DFT results

BaTiO$_3$ in the perovskite structure with 1 Zn and 2 La substituting for Ti and Ba, respectively, per 8 f.u., stress-free Cm structure, most stable atomic arrangement found; r2SCAN+rVV10 (remark: not checked against measurements); mean bond length of Ba 2.840 Å; shortest bond of Ba 2.740 Å; effective coordination number of Ba 11.8; largest displacement of Ba from its ideal site 0.10 Å; mean bond length of La 2.691 Å; shortest bond of La 2.493 Å